Relaxed structures from a DFT study of an As vacancy near the interface of Al2O3 on In-terminated InAs(001)

They can include metastable forms and reference structures, such as a clean host or a free molecule. Learned potentials proposed many of the starting structures, and made any amorphous part.

A periodic cell (Al62As39H2In48O104, charge -1), relaxed in r2SCAN:
255
Lattice="12.2171 0 0 0 12.2171 0 -0.1269 -0.2775 28.9809" pbc="T T T"
In 3.288 5.463 0.023
In 2.685 0.194 0.321
In 8.936 6.143 0.543
In 6.305 8.759 0.507
In 11.924 9.045 0.454
In 6.156 3.002 0.607
In 9.21 11.858 0.63
As 1.372 4.22 1.432
As 4.43 7.349 1.632
As 1.419 10.612 1.758
As 10.721 1.36 1.897
As 4.382 1.526 1.854
As 10.618 7.441 2.049
As 7.385 10.627 1.986
As 7.529 4.606 2.113
In 0.071 5.848 3.22
In 2.98 9.013 3.168
In 2.845 3.057 3.329
In 5.874 -0.026 3.424
In 9.166 2.984 3.353
In 9.048 9.074 3.394
In 5.896 6.086 3.483
In 0.009 12.103 3.455
As 7.558 1.459 4.816
As 1.484 7.508 4.758
As 4.395 10.547 4.836
As 1.456 1.492 4.944
As 4.387 4.506 4.933
As 10.69 4.502 4.87
As 7.497 7.602 4.935
As 10.599 10.598 4.906
In 12.159 9.017 6.345
In 6.048 2.989 6.35
In 9.101 6.049 6.365
In 2.943 6.108 6.448
In 5.979 9.138 6.428
In 2.953 12.116 6.414
In 9.029 12.138 6.4
In 12.127 3.004 6.466
As 4.562 1.418 7.862
As 10.548 1.474 7.9
As 7.55 4.532 7.883
As 10.593 7.584 7.93
As 1.407 10.59 7.907
As 1.39 4.612 7.961
As 4.512 7.59 7.972
As 7.463 10.673 7.955
In 3.054 3.049 9.263
In 9.017 2.979 9.439
In 9.048 9.163 9.434
In 12.032 12.118 9.403
In 6.05 6.035 9.482
In 3.005 9.154 9.467
In 5.988 -0.032 9.582
In 12.077 6.105 9.559
As 1.564 1.44 10.688
As 4.485 4.472 10.939
As 7.518 1.545 11.049
As 10.538 4.458 11.036
As 7.643 7.521 10.964
As 1.415 7.721 10.98
As 10.389 10.821 10.986
As 4.432 10.67 11.114
In 0.183 3.008 12.207
In 2.928 6.049 12.365
In 12.151 9.459 12.393
In 6.127 9.085 12.45
In 2.815 0.056 12.593
In 5.994 3.034 12.616
In 9.09 6.031 12.663
In 9.1 0.288 12.821
As 0.415 11.823 13.587
As 4.599 7.418 13.799
As 10.919 7.592 13.78
As 1.457 4.465 13.975
As 7.587 10.667 13.959
As 4.487 1.394 14.154
As 7.557 4.464 14.247
In 8.815 2.192 15.152
In 2.981 8.94 15.238
In 9.318 9.128 15.181
In 3.225 3.255 15.494
In -0.006 6.048 15.495
H 8.271 7.707 15.617
In 5.816 5.934 15.654
In 5.86 11.778 15.683
In 0.771 10.644 15.872
O 7.12 1.238 15.964
O 4.719 10.03 16.062
O 11.184 9.629 16.327
O 4.022 4.998 16.468
O 10.92 5.167 16.722
O 6.371 7.542 16.902
O 1.371 6.68 17.018
O 3.743 7.669 17.132
Al 5.114 8.74 17.193
O 8.334 9.792 17.244
O 1.312 -0.006 17.329
O 8.93 2.55 17.258
O 2.417 2.593 17.305
Al 3.03 6.068 17.55
O 9.694 7.688 17.635
Al 7.932 8.062 17.566
Al 7.26 1.289 17.72
O 8.156 5.281 17.743
Al 9.789 5.924 17.726
O 11.507 1.825 17.78
O 1.614 9.673 17.784
O 6.01 0.023 17.94
Al 0.961 1.625 17.863
Al 10.755 9.094 17.922
Al 1.31 8.027 18.182
O 8.672 0.41 18.405
Al 8.238 3.694 18.409
Al 8.701 10.91 18.525
Al 10.005 1.702 18.62
O 5.681 9.583 18.602
Al 1.886 11.176 18.618
O 6.737 2.742 18.669
O 10.452 10.598 18.827
Al 2.951 3.104 18.934
O 2.626 4.845 18.938
O 11.957 8.314 18.978
Al 5.133 11.206 19.023
O 3.47 11.47 19.115
O 2.414 7.312 19.345
O 7.54 7.674 19.3
O 5.527 5.09 19.4
O 10.007 5.843 19.476
O 1.612 2.101 19.565
O 9.227 3.006 19.737
Al 6.358 6.475 19.893
O 8.043 10.178 19.946
Al 5.83 3.501 20.002
O 0.775 11.537 20.024
O 4.249 2.614 20.067
Al 6.567 9.12 20.191
Al 11.182 11.483 20.178
O 10.594 0.902 20.272
Al 1.955 5.667 20.412
O 0.231 6.118 20.389
O 5.256 7.793 20.371
O 11.538 3.35 20.507
Al 11.116 4.994 20.523
Al 11.626 7.75 20.626
Al 3.547 7.89 20.561
Al 9.055 6.575 20.828
O 5.575 10.749 20.79
Al 0.852 2.765 20.999
O 9.88 8.119 20.991
O 7.447 6.059 21.247
Al 10.08 2.367 21.3
O 2.965 9.397 21.263
Al 8.921 9.703 21.437
Al 1.522 -0.067 21.543
O 3.093 6.481 21.516
Al 4.222 1.64 21.634
O 6.697 3.561 21.553
O 1.732 4.191 21.56
O 10.599 10.51 21.554
O 3.282 0.081 21.707
O 5.915 1.064 21.655
O 10.102 5.487 21.867
O 7.347 8.785 21.937
Al 4.087 10.64 21.926
O 0.291 8.255 22.006
O 0.81 1.417 22.13
Al 6.591 11.714 22.232
O 8.755 1.654 22.29
O 8.267 11.145 22.345
Al 1.656 9.316 22.547
Al 7.068 2.162 22.591
O 0.836 10.915 22.572
Al 7.082 5.126 22.71
O 3.818 2.697 22.929
O 10.93 2.977 22.943
O 5.282 5.149 22.994
Al 4.038 6.389 22.968
Al 11.392 10.749 23.136
O 4.822 7.901 23.183
O 5.361 10.925 23.184
Al 1.507 4.559 23.335
Al 8.973 0.198 23.424
O 0.134 5.593 23.406
Al 6.536 8.14 23.387
O 10.837 0.219 23.504
O 8.448 4.311 23.515
Al 10.446 4.915 23.575
O 3.021 10.365 23.618
Al 12.035 1.719 23.654
O 7.163 0.581 23.781
Al 0.01 7.402 23.807
Al 4.782 3.721 23.916
O 1.78 8.211 23.88
O 2.841 5.556 24.041
O 7.234 6.605 23.972
O 6.329 2.838 24.174
O 11.453 9.352 24.207
O 1.056 3.139 24.276
O 10.471 6.698 24.297
Al 4.259 11.307 24.451
O 8.939 11.344 24.939
O 6.578 9.075 24.965
O 4.485 0.686 25.059
Al 8.34 3.621 25.124
Al 2.68 9.167 25.085
O 0.618 0.896 25.235
Al 6.488 1.283 25.324
O 10.07 4.129 25.34
O 4.503 4.516 25.548
Al 7.494 10.47 25.517
Al 3.398 5.941 25.722
O 0.345 7.5 25.702
Al 7.336 6.4 25.763
O 3.576 7.742 25.795
O 4.217 10.154 25.794
O 8.17 2.006 25.898
Al 1.306 2.454 25.875
Al 11.985 9.263 25.913
Al 10.468 6.897 26.028
O 1.436 10.138 26.019
O 7.264 4.621 26.159
Al 5.218 8.43 26.177
O 6.456 11.737 26.214
O 11.386 10.915 26.426
Al 0.681 11.777 26.411
O 5.86 6.862 26.548
O 8.761 7.115 26.487
Al 9.704 11.185 26.543
Al 4.103 1.393 26.634
O 5.646 2.248 26.711
O 2.762 2.379 26.736
Al 5.67 4.048 26.77
Al 10.898 4.029 26.869
O 8.435 9.966 26.912
O 0.177 3.122 27.021
O 10.746 8.429 26.977
O 2.288 5.638 27.06
O 11.398 5.705 27.086
Al 5.124 10.98 27.117
Al 0.755 6.586 27.182
Al 8.718 1.797 27.605
O 9.507 0.227 27.698
O 5.527 9.4 27.721
O 4.058 -0.025 27.752
Al 9.097 8.578 27.759
O 10.051 2.905 27.943
O 0.959 0.362 27.986
H 9.094 5.041 28.065
O 5.02 4.273 28.396
O 0.971 7.581 28.55
In 11.941 2.046 28.811
O 7.544 1.595 28.851
O 8.011 7.747 28.927
O 9.989 9.769 28.974

A periodic cell (Al62As39H2In48O104, net moment 1 μB), relaxed in r2SCAN:
255
Lattice="12.2171 0 0 0 12.2171 0 -0.1269 -0.2775 28.9809" pbc="T T T"
In 3.3 5.445 0.026
In 2.702 0.177 0.327
In 6.328 8.751 0.517
In 11.956 9.02 0.507
In 6.172 2.996 0.622
In 8.96 6.133 0.56
In 9.267 11.82 0.636
As 1.387 4.198 1.441
As 4.451 7.332 1.636
As 1.463 10.586 1.78
As 10.753 1.342 1.902
As 4.406 1.501 1.865
As 7.426 10.612 1.988
As 7.557 4.59 2.125
As 10.631 7.422 2.088
In 0.083 5.811 3.245
In 3.017 8.983 3.205
In 2.858 3.026 3.339
In 9.182 2.953 3.368
In 9.06 9.059 3.432
In 5.92 12.174 3.43
In 5.912 6.064 3.487
In 0.052 12.086 3.458
As 1.502 7.468 4.779
As 7.585 1.436 4.854
As 10.714 4.447 4.901
As 4.406 4.476 4.932
As 4.465 10.516 4.853
As 10.632 10.6 4.907
As 1.497 1.449 4.973
As 7.503 7.573 4.955
In 12.171 9 6.335
In 6.046 2.963 6.371
In 9.105 6.006 6.362
In 3.04 12.092 6.426
In 9.094 12.135 6.43
In 12.133 2.922 6.5
In 2.951 6.046 6.463
In 6.007 9.098 6.484
As 4.607 1.395 7.936
As 7.529 4.521 7.898
As 10.579 7.576 7.897
As 1.51 10.515 7.874
As 10.57 1.433 8.008
As 1.43 4.51 7.973
As 4.499 7.544 8.002
As 7.547 10.637 7.976
In 3.052 2.966 9.374
In 12.065 6.048 9.437
In -0.025 12.036 9.36
In 8.995 3.02 9.485
In 6.032 6.01 9.515
In 3.018 9.097 9.535
In 9.046 9.081 9.489
In 6.117 -0.049 9.592
As 1.469 1.466 10.807
As 1.399 7.547 10.945
As 10.64 10.618 10.943
As 4.499 4.432 11.024
As 10.523 4.579 10.975
As 7.51 7.562 11.056
As 4.556 10.629 11.093
As 7.64 1.47 11.165
In 9.931 0.568 12.319
In 11.827 2.681 12.296
In 2.9 -0.005 12.407
In 2.78 5.883 12.431
In 12.078 9.034 12.477
In 9.021 6.03 12.607
In 6.048 3 12.65
In 5.982 9.021 12.683
As 1.171 4.307 13.896
H 7.151 9.75 13.868
As 1.32 10.747 13.914
As 4.208 7.491 13.957
As 4.309 1.465 14.111
As 10.561 7.591 14.091
As 7.4 4.61 14.283
As 9.639 0.121 14.861
In 9.24 9.733 15.111
In 8.564 2.483 15.337
In 2.839 9.29 15.4
In 2.994 3.308 15.48
In -0.007 5.976 15.535
In 5.579 6.082 15.732
In 11.97 11.693 15.802
In 5.335 -0.04 15.99
O 6.906 1.347 16.101
O 4.689 10.133 16.102
O 11.24 9.769 16.297
O 3.946 4.867 16.517
O 6.709 7.853 16.478
O 11.019 5.2 16.933
O 1.551 6.715 16.901
Al 5.294 8.77 17.092
O 8.361 9.897 17.194
O 1.203 0.005 17.262
O 2.367 2.536 17.339
O 4.277 7.356 17.275
O 8.858 2.588 17.404
O 9.665 7.741 17.521
O 1.879 9.537 17.469
Al 3.122 6.029 17.643
Al 7.956 8.206 17.641
Al 7.2 1.351 17.845
O 11.455 1.719 17.78
O 8.155 5.302 17.834
Al 9.771 5.972 17.772
Al 10.776 9.138 17.826
Al 0.924 1.616 17.957
O 5.881 0.139 18.088
Al 1.342 8.003 18.086
Al 1.857 11.06 18.401
O 8.599 0.446 18.508
Al 8.712 10.955 18.541
Al 8.211 3.745 18.56
O 5.744 9.612 18.553
Al 9.967 1.72 18.687
O 6.714 2.796 18.79
O 10.457 10.623 18.784
Al 2.941 3.068 18.948
O 12.01 8.374 18.886
O 3.411 11.412 18.947
O 2.611 4.803 18.977
Al 5.075 11.169 19.067
O 2.474 7.307 19.241
O 7.457 7.696 19.244
O 5.466 5.123 19.474
O 10.031 5.941 19.514
O 1.607 2.06 19.612
O 9.248 3.044 19.835
Al 6.349 6.49 19.924
O 8.064 10.144 19.918
O 0.787 11.462 19.886
O 4.227 2.601 20.093
Al 5.771 3.538 20.08
Al 6.557 9.133 20.199
Al 11.2 11.476 20.153
O 10.61 0.9 20.288
O 0.255 6.121 20.321
Al 1.957 5.626 20.439
O 5.263 7.822 20.398
O 11.58 3.344 20.471
Al 11.143 4.985 20.483
Al 11.635 7.751 20.547
Al 3.552 7.885 20.512
O 5.546 10.712 20.786
Al 9.111 6.551 20.938
O 9.892 8.122 20.982
Al 0.86 2.753 21.055
O 7.476 6.062 21.245
O 2.968 9.386 21.222
Al 1.554 -0.104 21.413
Al 10.116 2.365 21.354
Al 8.931 9.702 21.431
O 3.086 6.497 21.492
O 10.609 10.504 21.519
O 3.311 0.038 21.624
Al 4.231 1.605 21.644
O 6.698 3.573 21.587
O 1.737 4.186 21.595
O 5.935 1.058 21.656
O 10.163 5.439 21.875
O 0.3 8.232 21.937
O 7.363 8.783 21.932
Al 4.086 10.591 21.967
O 0.845 1.353 22.111
O 8.78 1.658 22.328
O 8.281 11.153 22.32
Al 6.605 11.726 22.268
Al 1.647 9.289 22.483
O 0.852 10.895 22.463
Al 7.086 2.16 22.604
Al 7.083 5.125 22.724
O 3.837 2.675 22.928
O 11.007 2.94 22.926
O 5.274 5.155 22.988
Al 4.029 6.404 22.961
Al 11.426 10.736 23.094
O 4.826 7.914 23.171
O 5.376 10.913 23.192
Al 8.994 0.181 23.436
Al 1.527 4.551 23.372
O 0.152 5.58 23.427
Al 6.54 8.141 23.387
O 10.863 0.189 23.494
O 8.467 4.314 23.513
Al 10.488 4.91 23.596
O 3.034 10.368 23.594
Al 12.09 1.664 23.655
O 7.174 0.566 23.785
Al 0.028 7.4 23.8
O 1.799 8.2 23.821
Al 4.792 3.712 23.912
O 2.859 5.56 24.047
O 7.237 6.6 23.958
O 6.345 2.83 24.175
O 11.501 9.338 24.16
O 1.096 3.108 24.276
O 10.48 6.699 24.277
Al 4.27 11.3 24.462
O 8.947 11.317 24.937
O 6.586 9.06 24.967
O 4.491 0.68 25.055
Al 8.357 3.61 25.121
Al 2.674 9.153 25.055
O 0.644 0.876 25.234
Al 6.503 1.271 25.332
O 10.096 4.112 25.326
O 4.511 4.484 25.545
Al 7.501 10.45 25.532
Al 3.444 5.938 25.733
O 0.392 7.508 25.676
Al 7.321 6.38 25.753
O 3.566 7.743 25.774
O 4.222 10.14 25.789
O 8.191 1.991 25.891
Al 1.33 2.435 25.884
Al 11.994 9.252 25.889
Al 10.448 6.879 26.01
O 1.446 10.131 25.988
O 7.271 4.606 26.153
Al 5.207 8.421 26.168
O 6.459 11.72 26.211
O 11.397 10.902 26.4
Al 0.695 11.757 26.412
O 5.815 6.824 26.498
O 8.745 7.091 26.474
Al 9.716 11.165 26.546
Al 4.119 1.374 26.64
O 5.662 2.226 26.71
O 2.778 2.359 26.755
Al 5.68 4.022 26.771
Al 10.92 4.019 26.864
O 10.734 8.419 26.91
O 8.44 9.955 26.926
O 0.198 3.114 27.018
O 11.417 5.702 27.044
O 2.314 5.639 27.06
Al 5.133 10.958 27.122
Al 0.775 6.588 27.157
Al 8.736 1.783 27.607
O 9.52 0.207 27.7
O 5.538 9.372 27.715
O 4.07 -0.047 27.753
Al 9.116 8.56 27.752
O 10.072 2.891 27.93
O 0.972 0.339 27.987
H 9.153 5.048 28.077
O 5.035 4.256 28.396
O 0.965 7.581 28.529
O 7.555 1.603 28.843
In 11.961 2.038 28.814
O 8.028 7.729 28.918
O 10.037 9.735 28.953

A periodic cell (Al62As39H2In48O104, net moment 1 μB), relaxed in r2SCAN:
255
Lattice="12.2171 0 0 0 12.2171 0 -0.1269 -0.2775 28.9809" pbc="T T T"
In 3.291 5.456 0.02
O 10.126 10.036 0.006
In 2.695 0.181 0.319
In 8.94 6.136 0.547
In 6.306 8.752 0.507
In 11.935 9.035 0.462
In 6.163 2.991 0.602
In 9.215 11.854 0.629
As 1.373 4.21 1.436
As 4.431 7.339 1.643
As 1.441 10.588 1.768
As 10.719 1.36 1.902
As 4.396 1.505 1.859
As 7.39 10.618 1.991
As 7.536 4.588 2.12
As 10.627 7.425 2.057
In 0.066 5.824 3.236
In 2.987 8.988 3.208
In 2.845 3.032 3.321
In 9.155 2.964 3.38
In 9.048 9.055 3.387
In 0.009 12.08 3.434
In 5.878 12.169 3.439
In 5.895 6.063 3.482
As 1.478 7.473 4.801
As 7.544 1.437 4.863
As 1.46 1.453 4.933
As 4.383 4.48 4.931
As 10.689 4.476 4.903
As 7.498 7.579 4.934
As 4.418 10.522 4.881
As 10.603 10.579 4.896
In 6.006 2.966 6.381
In 9.085 6.034 6.375
In 12.136 8.999 6.354
In 2.945 12.094 6.424
In 9.043 12.1 6.406
In 12.127 2.938 6.462
In 2.94 6.046 6.474
In 6.013 9.102 6.463
As 4.509 1.404 7.918
As 10.559 1.417 7.936
As 7.537 4.506 7.895
As 1.391 10.568 7.923
As 1.403 4.498 7.984
As 4.514 7.55 7.978
As 10.55 7.594 7.956
As 7.531 10.622 8.004
In 9.006 2.937 9.424
In 2.999 2.958 9.42
In 2.996 9.122 9.446
In 12.028 12.06 9.45
In 6.007 -0.068 9.536
In 6.043 6.004 9.493
In 12.053 6.039 9.456
In 9.07 9.146 9.587
As 1.444 1.362 10.91
As 1.435 7.571 10.877
As 7.494 1.518 11.034
As 4.492 4.451 10.994
As 10.462 4.507 10.991
As 7.568 7.507 11.044
As 4.446 10.651 11.049
As 10.518 10.765 11.17
In 0.138 3.2 12.167
In 2.943 6.047 12.399
In -0.006 9.138 12.405
In 6 9.057 12.502
In 2.912 -0.04 12.621
In 5.997 3 12.64
In 9.015 5.996 12.703
In 9.025 0.242 12.794
As 10.834 7.501 13.864
As 1.469 4.459 13.999
As 4.372 7.55 13.955
As 7.506 10.654 13.962
As 1.312 10.681 14.078
As 4.484 1.382 14.188
As 7.516 4.435 14.282
In 8.848 2.161 15.172
In 9.241 9.143 15.18
In 3.223 3.236 15.523
In -0.008 5.987 15.522
In 5.758 5.97 15.619
H 8.243 7.695 15.62
In 2.863 9.169 15.571
In 5.846 11.799 15.717
In 11.808 11.792 15.933
O 7.146 1.23 15.979
O 4.694 10.056 16.165
O 11.042 9.791 16.278
O 4.009 4.987 16.469
O 11.002 5.098 16.822
O 6.385 7.511 16.919
O 1.402 6.697 16.981
O 3.774 7.662 17.178
Al 5.157 8.719 17.234
O 1.279 0.042 17.261
O 2.414 2.609 17.341
O 8.975 2.55 17.26
O 8.305 9.757 17.266
O 1.756 9.589 17.512
Al 3.041 6.062 17.556
O 9.744 7.678 17.595
Al 7.958 8.012 17.575
Al 7.247 1.286 17.737
O 11.501 1.672 17.74
O 8.194 5.282 17.71
Al 9.83 5.909 17.734
O 5.989 0.034 17.95
Al 0.984 1.64 17.932
Al 10.746 9.131 17.867
Al 1.331 8.035 18.149
O 8.656 0.403 18.409
Al 8.258 3.701 18.395
Al 1.879 11.104 18.422
Al 8.675 10.899 18.527
Al 9.993 1.685 18.63
O 5.727 9.582 18.617
O 6.751 2.755 18.655
O 10.441 10.623 18.794
O 2.628 4.868 18.949
O 12 8.416 18.934
Al 2.96 3.131 18.965
Al 5.115 11.188 19.017
O 3.439 11.4 18.996
O 7.577 7.651 19.314
O 5.545 5.089 19.392
O 2.399 7.342 19.353
O 9.999 5.851 19.48
O 1.613 2.122 19.594
O 9.227 2.991 19.732
Al 6.37 6.47 19.905
O 0.79 11.493 19.899
Al 5.851 3.504 20.003
O 8.049 10.18 19.959
O 4.266 2.62 20.066
Al 11.199 11.478 20.148
Al 6.582 9.121 20.206
O 10.62 0.905 20.257
O 0.224 6.156 20.349
O 11.545 3.372 20.447
Al 1.945 5.696 20.418
O 5.27 7.792 20.36
Al 11.122 5.019 20.526
Al 11.643 7.798 20.588
Al 3.56 7.897 20.558
Al 9.053 6.599 20.821
O 5.568 10.754 20.784
Al 0.832 2.787 21.03
O 9.899 8.138 20.963
Al 10.095 2.369 21.294
O 7.455 6.063 21.259
O 2.987 9.403 21.256
Al 1.545 -0.078 21.424
Al 8.937 9.71 21.44
O 3.105 6.487 21.51
O 10.615 10.517 21.528
O 3.302 0.077 21.633
O 5.933 1.068 21.648
Al 4.238 1.638 21.629
O 6.716 3.563 21.551
O 1.716 4.218 21.564
O 10.11 5.508 21.868
O 7.365 8.782 21.941
Al 4.096 10.643 21.935
O 0.308 8.266 21.982
O 0.832 1.387 22.093
Al 6.605 11.722 22.236
O 8.775 1.656 22.29
O 8.282 11.147 22.348
Al 1.67 9.325 22.526
O 0.854 10.923 22.483
Al 7.086 2.164 22.59
Al 7.092 5.127 22.718
O 3.831 2.694 22.922
O 10.985 2.96 22.889
O 5.289 5.148 22.989
Al 4.047 6.392 22.966
Al 11.426 10.757 23.102
O 4.836 7.905 23.172
O 5.372 10.934 23.184
Al 1.507 4.574 23.344
Al 8.991 0.197 23.427
O 0.134 5.608 23.411
Al 6.549 8.138 23.392
O 10.858 0.212 23.493
O 8.469 4.317 23.512
Al 12.069 1.695 23.63
Al 10.447 4.955 23.577
O 3.026 10.388 23.609
O 7.177 0.586 23.777
Al 0.021 7.424 23.8
Al 4.792 3.719 23.912
O 1.794 8.222 23.862
O 2.848 5.563 24.041
O 7.241 6.602 23.98
O 6.346 2.845 24.17
O 11.491 9.368 24.185
O 1.073 3.133 24.26
O 10.474 6.727 24.295
Al 4.27 11.315 24.453
O 8.949 11.346 24.942
O 6.588 9.075 24.969
O 4.501 0.694 25.056
Al 8.354 3.623 25.121
Al 2.689 9.173 25.076
O 0.64 0.892 25.225
Al 6.5 1.285 25.322
O 10.091 4.129 25.322
O 4.514 4.515 25.544
Al 7.505 10.47 25.523
Al 3.415 5.944 25.721
O 0.362 7.513 25.694
Al 7.341 6.4 25.771
O 3.584 7.746 25.785
O 4.226 10.156 25.789
O 8.185 2.007 25.894
Al 1.321 2.453 25.863
Al 11.997 9.272 25.904
Al 10.472 6.907 26.028
O 1.449 10.144 26.014
O 7.277 4.621 26.16
Al 5.223 8.431 26.177
O 6.464 11.737 26.212
O 11.398 10.92 26.421
Al 0.695 11.779 26.409
O 8.767 7.115 26.495
Al 9.717 11.188 26.543
Al 4.115 1.396 26.633
O 5.861 6.859 26.551
O 5.66 2.249 26.712
O 2.773 2.381 26.732
Al 5.68 4.048 26.769
Al 10.916 4.03 26.855
O 8.445 9.971 26.92
O 0.192 3.121 27.011
O 10.753 8.44 26.966
O 2.3 5.642 27.058
O 11.408 5.709 27.071
Al 5.132 10.981 27.116
Al 0.767 6.591 27.172
Al 8.732 1.796 27.602
O 4.065 -0.025 27.749
O 9.524 0.227 27.702
O 5.531 9.399 27.723
Al 9.105 8.578 27.764
O 10.065 2.909 27.93
O 0.967 0.359 27.991
H 9.095 5.034 28.069
O 5.027 4.268 28.398
O 0.975 7.574 28.55
O 7.558 1.592 28.849
In 11.945 2.045 28.803
O 8.017 7.745 28.934
